Calculated properties

Compound, System, Functional, Remark, Result
α-calcium fluoride, "N incorporated on the F sublattice (N_{F}), under the most favourable growth conditions for the dopant, Δμ_N = -1.03 eV and Δμ_F = -5.82 eV relative to the elemental phases", r²SCAN with HSE06 band edges, not checked against measurements, ΔE_f(q = +2) with the Fermi energy at the VBM -1.26 eV; ΔE_f(q = +1) with the Fermi energy at the VBM 0.85 eV; ΔE_f(q = 0) with the Fermi energy at the VBM 4.03 eV; ΔE_f(q = -1) with the Fermi energy at the VBM 9.70 eV; ΔE_f(q = -2) with the Fermi energy at the VBM 16.93 eV; defect formation enthalpy with the Fermi energy at midgap 4.03 eV
bare Cu(111), "reaction Hf(NMe2)4 → C8H23HfN4* + H* (by C-H scission; Hf(NMe2)4 = tetrakis(dimethylamido)hafnium) at a full inhibitor layer of pyridine (bound by pyridine → C5H4N* + ½ H2; 4.7 per nm²), less one molecule per cell,, 1.48 nm² cell", r²SCAN+rVV10, "not checked against measurements; from a constrained structure, not a true saddle", transition-state energy relative to the separated reactants 0.41 eV; energy barrier with respect to the adsorbed state 1.39 eV
amorphous Al2O3 with 7.2 OH per nm², "reaction [CH3O3S]* + Mo(CO)6 → [CH3O3S]Mo(CO)5* + CO at a full inhibitor layer of methanesulfonic acid (bound by MeSO3H + OH* → CH3SO3* + H2O; 3.6 per nm²), 1.11 nm² cell, gas at 10 Pa", transition-state theory on rev-vdW-DF2//r²SCAN+rVV10, not checked against measurements; one patch of a glass that a learned potential made; the slab has a lower form; with estimated vibrations, "log10 of net reaction events per site per second at 150 °C, disregarding competing reactions -12.1; log10 of net reaction events per site per second at 250 °C, disregarding competing reactions -9.6; log10 of net reaction events per site per second at 350 °C, disregarding competing reactions -7.9"
"TiN (100), bare", "reaction Ru(tmm)(CO)3 → Ru(tmm)(CO)2* + CO* (Ru(tmm)(CO)3 = tricarbonyl(trimethylenemethane)ruthenium) at a full inhibitor layer of aniline (bound by aniline → C6H6N* + ½ H2; 4.5 per nm²), less one molecule per cell,, 1.78 nm² of surface per supercell", optB88-vdW//r²SCAN+rVV10, "not checked against measurements; from a constrained structure, not a true saddle", "transition-state energy relative to the separated reactants 0.23 eV; energy barrier with respect to the adsorbed state 0.80 eV; ΔE_TS, inhibited minus uninhibited surface, each at its best site 0.80 eV"